SrCu₂Al (space group P6₃/mmc) | r2SCAN | absolute value of the nuclear quadrupole coupling constant of copper 32.5 MHz | highest Cu NQR frequency 16.3 MHz | Vzz at the Al nucleus 3.72 ×10²¹ V/m² | Al quadrupolar asymmetry parameter ηQ 0.00 | absolute value of the nuclear quadrupole coupling constant of aluminum 13.2 MHz | highest Al NQR frequency 3.96 MHz
Ni4GeSi3 (space group P21/m) | r2SCAN | closest Ni–Si contact distance 2.26 Å | closest Ni–Ge contact distance 2.32 Å
HfAuSi (space group C2/m) | r2SCAN | C44 73.9 GPa | C55 66.0 GPa | C66 59.1 GPa | C15 -12.3 GPa | C25 9.7 GPa | C35 -5.7 GPa
Cr₃Rh₄ (space group C2/m) | r2SCAN | closest Cr–Rh contact distance 2.61 Å
Cd₂SbBr (space group I4̄2d) | HSE06 | calculated smallest direct band-gap energy Eg,dir 1.28 eV | calculated band gap including spin-orbit coupling 1.13 eV | calculated Eg^dir (with SOC) 1.17 eV
bayerite aluminum hydroxide | r2SCAN+rVV10 | C11 98.9 GPa | C12 8.6 GPa | C13 31.1 GPa | C22 181 GPa | C23 49.3 GPa | C33 146 GPa
Cu₁₀ZnFe₄Sn₅S₂₀ (space group I4̄2m) | r2SCAN | Sn 5s PDOS per atom integrated over occupied states 1.3 | occupied Sn 5s band center relative to the valence band maximum -8.95 eV | Sn 5p PDOS per atom integrated over occupied states 2.0 | S 3p PDOS per atom integrated over occupied states 4.8 | occupied S 3p band center relative to the valence band maximum -4.31 eV
Sc2TiRu2 (space group Cmmm) | r2SCAN | DOS(EF) 0.45 per eV per atom
LaCu3Cr4O12 (space group Im-3) | r2SCAN+U | calculated smallest direct band-gap energy Eg,dir 0.79 eV
MgNiGa4 (space group Cmcm) | r2SCAN | ρλ product along the least favorable axis 17.3 ×10⁻¹⁶ Ω m²
Mg4Zn3 (space group I4/mmm) | r2SCAN | intensity reflection coefficient at 450 nm 88 % | intensity reflection coefficient at 550 nm 86 % | intensity reflection coefficient at 633 nm 87 % | intensity reflection coefficient at 650 nm 86 %
La₅Pd (space group Cmmm) | r2SCAN | calculated electronic band gap 0.00 eV